Computed values

- otherwise clean GaAs(110) surface, reaction CH3* + H* → CH4(g) (recombinative desorption) at two bonded surface atoms (Ga-CH3 and Sb-H), 1.35 nm² surface cell: transition-state theory on ωB97M-V//r2SCAN+rVV10 (remark: r2SCAN+rVV10 missed its lab check on barriers) decadic logarithm of the kinetic constant for passing over the barrier, k in s⁻¹, at 400 °C 1.8, decadic logarithm of the kinetic constant for passing over the barrier, k in s⁻¹, at 550 °C 3.8, decadic logarithm of the kinetic constant for passing over the barrier, k in s⁻¹, at 700 °C 5.2
- the reaction C2H5* → CH3CH* + H* on Ir(100): harmonic transition-state theory on rev-vdW-DF2 (remark: this method missed its lab check on barriers) 200 °C forward rate constant, log10(k/s⁻¹) 12.3, 300 °C forward rate constant, log10(k/s⁻¹) 12.4, 400 °C forward rate constant, log10(k/s⁻¹) 12.4, log10 of the reverse rate coefficient in s⁻¹ per surface site at 300 °C, for unit coverages of the reacting species 7.5
- S/PtSi(011) (Si-terminated surface), cell axes with b < a < c, 1.3 S/nm², most stable site: rev-vdW-DF2 (remark: this method missed its lab check on pure metals) formation energy of adsorbed S from H2S(g) with H2(g) as by-product (negative means exothermic) -0.97 eV
- Hf-substituted GaN (P63mc, Ga-site dopant fraction 6.25%, dopant concentration 2.7×10²¹ cm⁻³), periodic dopants in charge state q = 0, undoped lattice parameters from r2SCAN, w/o SOC: HSE06 on r2SCAN geometries (remark: this method missed its lab check) calculated energy gap change of the dopant-free host with an equal number of excess electrons in a homogeneous neutralizing background -0.260 eV, increase in the absorption threshold energy on adding the same number of electrons to the undoped host in jellium 2.071 eV, optical effective mass m*_opt of the dopant-free host with as many extra electrons and a uniform neutralizing background 0.590 mₑ, bare plasma frequency ωp of the dopant-free host with equally many electrons in jellium 2.53 eV
- barium- and tantalum-codoped ZrO2, space group Pbcn (No. 60), cation-site fractions 6.25% Ba and 12.5% Ta, relaxed lattice parameters and positions (zero stress), one Zr26Ta4Ba2O64 SQS, no configurational averaging: r2SCAN+rVV10 average Bader charge of Ta 3.03 e, average Bader charge of Zr 2.69 e, average Bader charge of Ba 1.57 e, average Bader charge of O -1.33 e
- fluorite CeO2, Li on the Ce site: DD-RSH-CAM (remark: this charge state isn't settled) r_min(Li–O), charge state q = +3 1.93 angstrom, displacement of Li from the lattice site in charge state +3 0.79 angstrom
- ordered Hf0.5Zr0.5O2 in #7, C on the O site, at an O site coordinated by 1 Hf and 2 Zr (mean distance 2.11 Å), magnetic moment 1 μB in charge state +1 and 0 μB in charge state 0, metastable configuration in charge state +1: r2SCAN (remark: one charge is never the lowest (negative U)) generalized coordinate change ΔQ, charge states +1/0 2.53 amu^½ Å, ΔR_max between charge states +1 and 0 0.13 angstrom
- zincblende InP, B–H defect pair (B(In)–H(i)), charge +1, C3v symmetry, local vibrational mode: the 3rd highest of 10, a bend or wag of H across its bond to P, 2-fold degenerate: r2SCAN harmonic wavenumber 564 cm^-1, harmonic vibrational frequency (64-site supercell, single k-point) 579 cm^-1, harmonic frequency with the defect's H replaced by D 420 cm^-1
- amorphous indium-gallium oxide (2:1 In:Ga), In atom (bonded to 6 O; 2.82 Å from the defect) at interstitial H (charge -1; as a hydroxyl; nearest metals In at 2.8 Å, In at 2.8 Å, In at 3.0 Å, In at 3.0 Å and In at 3.2 Å): r2SCAN (remark: such values missed their lab check, which had only other elements; a learned potential made the glass; metals trap two of the electrons, and in HSE06 such forms are almost never as stable as charge +1; includes a lasting rearrangement of the glass) QCC C_Q for In-115 167 MHz, EFG tensor asymmetry 0.13
- Ge:Cd (Fd-3m, 3.12 at.% substitutional, N_Cd = 1.4×10²¹ cm⁻³), periodically doped with neutral impurities, r2SCAN cell parameters from before doping, excluding SOC, CB edge read at the L point: TASK on r2SCAN geometries (remark: the same calculation in HSE06 missed its lab check) blue shift of the absorption edge of the undoped host at the same hole concentration in jellium 1.373 eV, m*h,opt of the undoped host at matched carrier density with jellium compensation 0.345 mₑ, unscreened plasmon energy of the undoped host at matched hole density in a homogeneous neutralizing background 3.31 eV
- O vacancy with added S near the amorphous La2O3/amorphous SiO2 interface, 1.8 Å from interface 1 on the amorphous La2O3 side: r2SCAN (remark: one site in one model; one charge is only metastable; the glass itself may hold the carrier; the defect moves or rebonds away from this site; includes a wider rearrangement of the stack; its depth differs with its charge; the same calculation in HSE06 missed its lab check) (0/-1) charge transition level above the a-La2O3 VBM 4.25 eV
- TaI* → Ta* + I* on Si-terminated TaSi2(10-12) with 15.7 Si/nm² preadsorbed, surface cell area 1.53 nm²: rev-vdW-DF2 (remark: this method missed its lab check on clean surfaces' barriers; the surface itself rearranges; the layer rearranges into a lower form than its reference; counts from the reactant's rearranged layer; the top may be too high, as its layer is in a higher form than the reactant's; the layer is metastable) ETS − EIS, with the adsorbed reactant as initial state 0.96 eV